DFT results

trigonal K2GeF6, +1.2% (0001) biaxial strain; vdW-DF-cx; calculated smallest direct gap 5.584 eV
tetragonal Hf-Fe-Pd compound HfFe2Pd9 (#123), -1% (110) biaxial strain; mTASK; calculated band gap 0.00 eV
rhombohedral bismuth titanium fluoride (BiTiF6) (#148); GGA-PBEsol; density of states within about 0.2 eV of the Fermi level 0.843 states/eV per atom; spin polarisation near the Fermi level 99.99 %; largest spin moment on one atom 0.858 μB
orthorhombic Pt-Ag-Cu compound Pt3AgCu4 (#25); r2SCAN meta-GGA; density of states within about 0.2 eV of the Fermi level 0.445 states/eV per atom